Compound	Symmetry	Case	Method	Remark	Result	measured
MoSe2 (molybdenum diselenide)	-	two-dimensional crystal	DFT (r2SCAN)	-	IP 5.50 eV	-
(110)-oriented orthorhombic Ag1 S3 Ta1 surface	Cmcm	6.5 Å thick film	DFT (PBEsol)	-	electron affinity χ 5.06 eV	-
S4 Se2 Zr3	-	two-dimensional crystal	DFT (r2SCAN)	-	IP 6.50 eV	-
tetragonal C1 Ge1 Sn2	P-4m2	-	DFT (PBEsol)	-	crystallographic density Dx 6.171 g/cm³; ⟨dNN⟩ 2.351 Å; average bond length from Ge to its 4 closest atoms 2.567 Å; average bond length from C to its 4 closest atoms 2.279 Å	-
ScHf2Nb	Pmm2	-	DFT (PBEsol)	-	density of states N(E) averaged over approximately EF ± 0.4 eV 1.033 states/eV per atom	-
Al7P4As3	R3m	neutral As vacancy (site 2 of 3), 42-atom cell	DFT (PBE)	-	mean radial displacement of the defect's first coordination shell (positive outward) -0.286 Å; maximum atomic displacement in the host lattice 0.386 Å	-
rhombohedral Cd1 Hg1 S1 Te1	R3m	-	PET-OMat-S+D3(BJ) (machine-learned potential)	-	E_form -0.26 eV atom⁻¹	-
tetragonal CrS2 (chromium disulfide)	I-42d	(110) surface plane, 9.0 Å thick film	DFT (LDA)	-	density of states N(E) averaged over approximately EF ± 0.2 eV 0.372 states/eV per atom; spin polarization near the Fermi level 93.75 %; largest local spin magnetic moment μ_spin 3.293 μ_B	-
HfZrSe3Te	P3m1	Sb substituting for Te, 1 in 4	r2SCAN+D3(BJ)	-	a-axis lattice constant 3.790 Å; lattice constant c 12.74 Å; ⟨d⟩ from the doped site to its 3 NNs 2.935 Å; lattice volume change on a per-atom basis -0.770 %	-
(010)-oriented orthorhombic ordered Sn0.5Si0.5O2 surface	Cmmm	9.7 Å thick film	DFT (PBEsol)	-	electron affinity χ 5.71 eV	-
rhombohedral As1 Bi1 Se1 Te2	R3m	two-dimensional crystal, 1 ML	DFT (LDA)	doubtful	IP 5.34 eV	-
trigonal N3 Nb1 Ta1 V1	P3m1	-	revTPSS	-	density of states N(E) averaged over approximately EF ± 0.4 eV 0.133 states/eV per atom	-
tetragonal Au1 Co1 Zr4	I422	-	DFT (PBE)	-	lowest zone-center optical phonon frequency (negative if imaginary) 65.78 cm⁻¹	-
trigonal C6 Nb1 Si5	P3m1	substitutional boron on the carbon site (site 3 of 6), x_B = 4.17%	DFT (r2SCAN)	-	a-axis lattice constant 3.117 Å; lattice constant c 15.73 Å; ⟨d⟩ from the doped site to its 4 NNs 2.076 Å; lattice volume change on a per-atom basis 0.412 %	-
tetragonal Cd4 S2 Se1 Te1	I-42m	-	DFT (LDA)	-	bulk modulus B0 60 GPa	-
rhombohedral Bi2 Fe1 O6 Sc1	R3	substitutional titanium on the iron site, 1 in every 4 substituted	DFT (PBE)	-	M_tot per cell 14 μ_B; largest local spin magnetic moment μ_spin 3.844 μ_B	-
monoclinic Nb1 Te6 V2	C2/m	-	DFT (PBEsol)	-	average volume per atom 24.1 Å3/atom	-
monoclinic ordered Sc0.75In0.25N	P2/c	-	DFT (PBEsol)	-	average volume per atom 11.5 Å3/atom	-
(010)-oriented orthorhombic Co1 Ni1 Si2 surface	Pmn2_1	15.6 Å thick film	DFT (PBEsol)	-	work function φ 4.97 eV	-
(11-20)-oriented rhombohedral C1 O1 V2 surface	R-3m	8.7 Å thick film	DFT (LDA)	-	work function φ 4.28 eV	-
(11-20)-oriented trigonal ordered ZnSe0.5Te0.5 surface	P3m1	4.1 Å thick film	DFT (LDA)	-	IP 5.95 eV	-
NaLi3Nb4O12	R3	-	SevenNet-l3i5 (machine-learned potential)	-	bulk modulus B0 94 GPa	-
(001)-oriented clinopyroxene magnesium metagermanate surface	-	7.6 Å thick film	DFT (PBEsol)	-	IP 6.63 eV	-
rock-salt TiN	Fm-3m	(110) surface, 8.9 Å film	DFT (LDA)	-	work function φ 3.43 eV	TiN (Fm-3m): work function 4.6 eV